First-principles data

crystal & case & functional & remark & result \\
\hline
parallel bilayer of HfS2 on ZrS2 with its upper layer shifted 5/6 of the cell's long diagonal from AbC CaB stacking & sites lettered from the bottom, anions in capitals, strained to a common lattice, AbC AbC is at 1/3 & r²SCAN+rVV10 & not checked against measurements & energy relative to AbC AbC stacking 50.26 meV per unit cell; interlayer spacing between the facing atomic planes 3.368 Å; electrostatic potential step (vacuum above minus below) 23.2 mV \\
a parallel bilayer of HfSe2 on ZrSe2 midway between AbC AbC and AbC BcA stacking & sites lettered from the bottom, anions in capitals, strained to a common lattice & DFT (LDA) & not checked against measurements; rough, as the gap is nearly or fully closed & energy relative to AbC AbC stacking 42.20 meV per unit cell; interlayer spacing between the facing atomic planes 3.035 Å; electrostatic potential step (vacuum above minus below) 49.5 mV \\
parallel bilayer of PtS2 midway between AbC AbC and AbC BcA stacking & sites labeled bottom to top, uppercase for anions and lowercase for cations & optB86b-vdW & not checked against measurements; sensitive to the choice of valence shells & energy relative to AbC AbC stacking 50.59 meV per unit cell; interlayer spacing between the facing atomic planes 2.993 Å \\
parallel bilayer of PtSe2 midway between AbC AbC and AbC BcA stacking & sites labeled bottom to top, uppercase for anions and lowercase for cations & HSE06-D3(BJ) on r²SCAN+rVV10 geometries & not checked against measurements; sensitive to the layer spacing, which this method didn't relax & energy relative to AbC AbC stacking 82.91 meV per unit cell \\